AlZr3 (Pm-3m, no. 221), single-crystalline, (001) top surface, I ∥ [100], specularity parameter p = 0 at all surfaces | r2SCAN + a Boltzmann size-effect model (remark: not checked against measurements; its bulk resistivity comes from a calculation that missed its lab check) | square-wire resistivity at 295 K (5 nm wide): 66.3 μΩ cm | square-wire resistivity at 295 K (10 nm wide): 50.0 μΩ cm | square-wire resistivity at 295 K (20 nm wide): 42.4 μΩ cm